{"compound": "TaNb4N5", "space_group": "C2/m", "system": "at 15 GPa", "method": "MACE-MPA-0 (machine-learned potential)", "volume [Å³ per atom]": 10.6}